First-principles data

gallium mononitride (GaN), Mn$_{Ga}$-V$_{Ga}$ complex, charge 0, spin 5/2, about Cs symmetry, nucleus: Ga with 4 N at 1.93 to 1.95 Å, 4.51 Å from the atom with the most spin, mean of 2 alike by HSE06 hybrid DFT (remark: may be spin-contaminated; the isotropic part lacks core polarization) → ⁶⁹Ga isotropic hyperfine coupling -20.1 MHz, ⁶⁹Ga anisotropic hyperfine parameter b (A∥ = a + 2b) -0.13 MHz